Computed values

tetragonal ZrCoNiSi2 in I-4m2, uniaxial strain ε = +2% along [001] | AM05 | density of electronic states g(E) within roughly 0.2 eV on either side of the Fermi level: 0.764 states/eV per atom | maximum local spin moment: 0.000 Bohr magnetons | strain energy Es: 3.050 meV atom⁻¹ | stress along the uniaxial loading direction (positive for tension): 3.932 GPa